Computed values

Formula; Symmetry; Theory; Density of states N(E) averaged over approximately E_F ± 0.2 eV [states/eV per atom]; Average Fermi velocity [10⁵ m/s]
titanium(III) phosphide; Fm3̄m; DFT (LDA); 0.668; 5.023